DFT results

Q: What does WC give for a neutral missing In atom (site 5 of 5) in ScIn5N6 [P3m1] (36-atom cell, from the pure elements) (remark: doubtful: it includes the strain energy of another functional's geometry)?
A: The formation energy is 6.63 eV.

Q: What does DFT (LDA) give for a neutral missing Au atom in AuCuIn4 [P4/mmm] (24-atom cell, from the pure elements) (remark: doubtful: it includes the strain energy of another functional's geometry)?
A: The formation energy is 1.25 eV.

Q: What does BEEF-vdW give for a neutral missing Nb atom (site 2 of 2) in TaNb4VN6 [R3] (48-atom cell, from the pure elements) (remark: doubtful: it includes the strain energy of another functional's geometry)?
A: The formation energy is 2.03 eV.

Q: What does SevenNet-0+D3(BJ) (machine-learned potential) give for a neutral Hf-on-Cu antisite defect in KCuHfS3 [Cmcm] (36-atom cell, from the pure elements)?
A: The formation energy is -1.22 eV.